PET-OMat-S (machine-learned potential) gives rhombohedral Co₃Pt₂Ni₃ (#160) an elastic constant C44 of 78.87 GPa, a Poisson's ratio (Hill average) of 0.298, a longitudinal speed of sound in a polycrystal of 5.228 km/s, a transverse speed of sound in a polycrystal of 2.804 km/s and an elastic Debye temperature of 403.6 K.
r2SCAN meta-GGA gives tetragonal Ba₅Ga (#123) a volume of 54 Å³/atom.
HISS gives tetragonal K₂NiCl₅ (#107) a computed band gap of 2.0 eV.
optPBE-vdW gives monoclinic Ca₂RuCu₃O₆ (#12) (lattice fixed to that of Ca₂RuAg₃O₆) a density of states within about 0.4 eV of the Fermi level of 0.639 states/eV per atom.
PBEsol+D3(BJ) predicts that LuAgS2 (I41md) (at 6 GPa) has a computed band gap of 0.7 eV.
DFT-LDA predicts that cubic ZrPt₃ has a density of states within about 0.2 eV of the Fermi level of 0.168 states/eV per atom and a mean Fermi velocity of 3.732 10⁵ m/s.
MEAM (force field) predicts that tetragonal MnNi₃Co (#107) has a volume of 11 Å³/atom.
r2SCAN meta-GGA gives rhombohedral NaNdO₂ (#166) (at 9 gigapascals) (remark: doubtful: the cells may be in different spin or electronic states, so their differences needn't come from the stated change) a computed band gap of 1.6 eV.
MACE-MPA-0 (machine-learned potential) gives AlB2-type NbB₂ a volume of 10 Å³/atom.
OFR2 gives tetragonal PtS (#84) (+2% (100) biaxial strain) (remark: doubtful: the gap is so narrow that the bands may be crossed or inverted) a computed smallest direct gap of 0.111 eV. Experiment gives unstrained PtS (P42/mmc) an optical gap of 0.8 eV (300 K, direct).
r2SCAN meta-GGA predicts that triclinic Pb₄Cu₄TeSSe₄ (#2) (-1.2% (100) biaxial strain) has a volume of 24 Å³/atom.
HSE06+D3(BJ) gives monoclinic C₂₂H₁₈N₂O₂S₄ (#14) (remark: without LO-TO splitting) a highest zone-center phonon frequency of 3219 cm-1.
GGA-PBEsol predicts that α-Na₂UO₄ (strained +4.5% in shear between [010] and [100]) has a hole mass (harmonic mean over directions) of 3.479 m_e, an energy relative to the unstrained cell of 2.409 meV/atom and a shear stress of 1.237 GPa.
GGA-PBEsol gives cubic K₂TeBr₆ (uniaxially strained by -2% along [001]) a computed smallest direct gap of 2.090 eV.
optB86b-vdW gives monoclinic Cu₄Ag₂Al₉ (#12) (uniaxially strained by +1.5% along [010]) a density of states within about 0.4 eV of the Fermi level of 0.323 states/eV per atom.
HSE06 hybrid DFT predicts that monoclinic BaLaNiSbO₆ (#8) (at 8 gigapascals) has a longest distance from Sb to its first shell of neighbours of 1.977 Å and a change in volume of -4.733 %.
r2SCAN meta-GGA predicts that ZnZr (Pm-3m) has a density of states within about 0.2 eV of the Fermi level of 0.233 states/eV per atom and a mean Fermi velocity of 3.532 10⁵ m/s.
r2SCAN meta-GGA predicts that hexagonal TaP (#187) has a density of states within about 0.2 eV of the Fermi level of 0.145 states/eV per atom, a shear modulus (Hill average) of 132.1 GPa, a Young's modulus (Hill average) of 328.0 GPa, an energy relative to the I41md structure of 1.08 meV/atom, a Poisson's ratio (Hill average) of 0.241 and a longitudinal speed of sound in a polycrystal of 5.900 km/s.
HSE06 hybrid DFT gives trigonal Ga₃PAsSb (#156) (under uniaxial strain of +2% in the [0001] direction, other dimensions fixed) a computed smallest direct gap of 0.192 eV.
LAK predicts that PbSe2 (Pnma) (remark: doubtful: it includes the strain energy of another functional's geometry) has a formation energy of -0.4 eV/atom.
HSE06 hybrid DFT gives tetragonal CaCuSb₂ (#129) (remark: doubtful: it includes the strain energy of another functional's geometry) a formation energy of -0.5 eV/atom.
AM05 predicts that orthorhombic Si₂CGe (#35) (uniaxially strained by +2% along [001]) has a density of states within about 0.4 eV of the Fermi level of 0.066 states/eV per atom.
HSE06 hybrid DFT gives trigonal SrZrTeO₆ (#149) a volume of 15 Å³/atom.
r2SCAN meta-GGA predicts that Sr5Ga5Si (P-6m2) has a volume of 27 Å³/atom.